Task: estimate the RPBE ΔSCF on r²SCAN+rVV10 geometries result for a C atom (bonded to 3 H and C; one of 2 alike) of intact adsorbed ZnEt2 on Mo(110)-(2×1) with 0.5 ML of O in threefold hollow sites (coverage 0.89 per nm²) (remark: not checked against measurements; at best metastable, as a reacted form is lower).
Answer: C 1s binding energy shift relative to C bonded to 3 H and C in gas-phase diethylzinc, after adding the work function of the adsorbate-free surface -1.53 eV

Task: estimate the PBEsol ΔSCF on r²SCAN+rVV10 geometries result for a C atom (bonded to 3 H and Si; C-Si 1.84 Å) of intact adsorbed SiMe2(NMe2)2 on SiO2 (amorphous, dried, strained and exposed Si, free OH: 1.4/nm²) (coverage 0.69 per nm²) (remark: not checked against measurements; one small patch, and a learned potential made the glass; the surface is metastable, as it has a lower form).
Answer: change in C 1s binding energy from that of C bonded to one Si and 3 H in bis(dimethylamino)dimethylsilane vapour 0.60 eV

Task: estimate the PBEsol ΔSCF on r²SCAN+rVV10 geometries result for a C atom (bonded to 2 C and N) of intact adsorbed aniline on a-HfO2 with F coverage of 6.7 nm⁻² (coverage 0.84 per nm²) (remark: not checked against measurements; one small patch, and a learned potential made the glass; the surface is metastable, as it has a lower form).
Answer: C 1s binding energy minus that of C attached to N and 2 C in gas-phase C₆H₅NH₂ 0.66 eV

Task: estimate the r²SCAN ΔSCF on r²SCAN+rVV10 geometries result for a C atom (bonded to 3 H and N; one of 8 alike) of intact adsorbed Ti(NMe2)4 on Ru(0001)-(2×2) with 0.25 ML of O in hcp sites (coverage 0.99 per nm²) (remark: not checked against measurements).
Answer: ΔBE(C 1s) relative to C bound to 3 H and N in TDMAT vapor, with the surface's pre-adsorption work function φ added -0.44 eV, initial-state part of the C 1s shift (relative to C bonded to 3 H and N in gaseous Ti(NMe2)4, after adding the adsorbate-free surface's work function) 1.84 eV and final-state (screening) part of the C 1s shift (relative to C bonded to 3 H and N in gaseous Ti(NMe2)4, after adding the adsorbate-free surface's work function) -2.28 eV